Calculated properties

| Crystal | Symmetry | experiment | Theory | Remark | Magnetic moment [μ_B/atom] |
|---|---|---|---|---|---|
| Na$_{3}$Mn$_{5}$Ge$_{6}$O$_{20}$ | #2 | - | r²SCAN+U | - | 0.0 |
| Ca$_{2}$SnO$_{4}$ | #55 | - | GGA-PBEsol | - | 0.0 |
| YCoB5O10 | P21/c | - | r²SCAN+U | the magnetic order is undecided | 0.2 |
| Ag$_{4}$Ga$_{3}$Rh(SO$_{4}$)$_{8}$ | #12 | - | r²SCANh | - | 0.0 |
| GaZr$_{6}$N$_{3}$ | #11 | - | r²SCAN | - | 0.0 |
| AgZnAl | #38 | - | r²SCAN | - | 0.0 |
| Ga$_{2}$TeSe$_{2}$ | #9 | - | r²SCAN | - | 0.0 |
| LaTa$_{2}$N$_{4}$ | #62 | - | r²SCAN | - | 0.0 |
| Y$_{8}$C$_{3}$O$_{2}$ | #12 | - | r²SCAN+rVV10 | - | 0.0 |
| AgIn$_{16}$Ga$_{15}$Sb$_{32}$ | #119 | - | r²SCAN+rVV10 | - | 0.0 |
| La$_{3}$Ge$_{2}$Si$_{2}$ | #71 | - | r²SCAN | - | 0.0 |
| Mn3O4 | I41/amd | saturation moment per atom 0.264 μB (body-centred tetragonal) | r²SCAN+U+rVV10 | - | 0.0 |
| Na$_{2}$CuAlP$_{2}$ | #72 | - | r²SCAN+rVV10 | - | 0.0 |
| beta-Rh$_{2}$As | - | - | r²SCAN | - | 0.0 |
| GeSiS$_{4}$ | #82 | - | r²SCAN | - | 0.0 |
| Ta$_{2}$V$_{3}$Os | #166 | - | r²SCAN | - | 0.0 |